Within r²SCAN, ordered Zn2Si0.5Ge0.5O4 (F-43m, No. 216) is found to have a lowest q = 0 optical phonon frequency ν_opt (minus sign if imaginary) of 98.32 1/cm, an average high-frequency dielectric constant of 3.872, an orientationally averaged refractive index in the long-wavelength limit of 1.968 and a birefringence (ne − no) of 0.000.
zinc niobium fluoride (ZnNbF6) (P312, No. 149) (pressurized to 15 GPa) was studied in r²SCAN, where its lowest q = 0 optical phonon frequency ν_opt (minus sign if imaginary) equals 99.03 1/cm.
Within GGA-PBEsol, NbVMo4 (Cmmm) is found to have a lowest q = 0 optical phonon frequency ν_opt (minus sign if imaginary) of 187.0 1/cm, an electron-phonon coupling constant λ of 0.280 and a mean free path le of conduction electrons at 300 K of 15.58 nm.
Within HSE, Pb4CdSTe4 (R-3m, No. 166) ((0001)-plane biaxial strain: -1.6%) is found to have a lowest q = 0 optical phonon frequency ν_opt (minus sign if imaginary) of 26.63 1/cm.
Sc6YN7 (I4/mmm) was studied in GGA-PBEsol, where its lowest q = 0 optical phonon frequency ν_opt (minus sign if imaginary) equals 108.5 1/cm.
Within PET-OMAD-S (machine-learned potential), intermetallic W2MoRu (Fm-3m, No. 225) (using the Nb2MoRu cell parameters) is found to have a lowest q = 0 optical phonon frequency ν_opt (minus sign if imaginary) of 50.17 1/cm.
Within GGA-PBEsol, potassium lithium tin telluride (K2Li2SnTe4) (Fmm2, No. 42) ((001)-plane biaxial strain: +2.4%) is found to have a lowest q = 0 optical phonon frequency ν_opt (minus sign if imaginary) of 41.70 1/cm.
Within GGA-PBEsol, ordered In0.5Al1.5NAs (P3m1, No. 156) (under +2.4% shear between [1-100] and [11-20]) is found to have a lowest q = 0 optical phonon frequency ν_opt (minus sign if imaginary) of 50.14 1/cm.